DFT results

Compound; Case; Theory; Remark; Result
α-cristobalite SiO2(101) with 4.9 single silanols per nm²; "reaction O-Ni(C5H5)* + H2S → O-Ni(SH)* + CpH (co-reactant's ligand exchange; following O-H* + NiCp2 → O-Ni(C5H5)* + CpH; the grafted Ni is bonded to one O of the surface), 1.63 nm² cell"; rev-vdW-DF2//r2SCAN+rVV10; not checked against measurements; "adsorption energy before reaction (negative if bound) -0.73 eV; reaction energy (from the separated reactants to the separated products) 0.73 eV; reaction energy (from the separated reactants to the separated products, at the best site found) 0.59 eV; reaction energy (from the separated reactants to the adsorbed products, before desorption) -0.95 eV; desorption energy of the gaseous product 1.68 eV"
β-Si₃N₄(101̄0) with NH₂ and NH coverages of 4.5 and 4.5 nm⁻²; "etch step (*N)2SiF2 + H2O(g) → (*N)SiF2(OH) + *NH (H2O breaking the Si-N back bond; once the site has reacted with 1 HF), 1.32 nm² supercell"; r2SCAN+rVV10; not checked against measurements; "adsorption energy before reaction (negative if bound) -0.71 eV; reaction energy (from the separated reactants to the product) -0.46 eV"
silicon (100) surface in the 2×1 reconstruction with one hydrogen atom at each end of every dimer; etch step Br2(g) → Br (held as an anion, near the surface but with no covalent bond to it) + Br (on a further Si and its neighbour Si), with the surface's Si-Si parted (the first reaction of Br2 near the Si-Si dimer bond of (*Si)2(*SiH)SiBr), 1.18 nm² supercell; HSE06-D3(BJ)//r2SCAN+rVV10 with a ωB97M-V cluster correction; not checked against measurements; "adsorption energy before reaction (negative if bound) -0.27 eV; reaction energy (from the separated reactants to the product) 0.11 eV"